Simulation summary

Crystal  Space group  System  Theory  Remark  Result
single interstitial Li atom in a-Al2O3  -  charge state q = +1, lowest-energy site per supercell, averaged over supercells  r²SCAN  a learned potential made the glass  atoms-in-molecules (AIM) charge on Li 0.90 e; M_tot 0 Bohr magnetons
single Li atom on freestanding monolayer 1H-MoS2 with an O_S substitutional defect in the upper face  -  adsorption geometry, approach from the underside  r2SCAN+rVV10  -  atoms-in-molecules (AIM) charge on Li 0.91 e; minimum Li–S distance 2.38 angstrom; minimum Li–Mo distance 3.05 angstrom
Li substituted at the Ti position in non-crystalline Ti42C17N41  -  mean across local environments, one per site  r²SCAN  a learned potential made the glass  atoms-in-molecules (AIM) charge on Li 0.87 e; Bader volume of Li 2.8 Å^3; atomic magnetic moment of Li 0.0 Bohr magnetons; shortest Li–X distance (X = any atom) 1.97 angstrom
hexagonal Co  No. 194  cleavage along a (0001) plane doped with Li at Co sites, 4.78 Li atoms/nm² (1 per 4 primitive surface cells), charge-neutral supercell, cleaved between atomic layers 1.98 Å apart, Li on the relaxed cleavage surface  GGA-PBEsol  -  partial charge on lithium from Bader analysis 0.84 e; minimum Li-Co distance 2.626 angstrom; vertical position of Li with respect to the outermost host atom (positive outward) 0.93 angstrom; Li magnetic moment 0.01 Bohr magnetons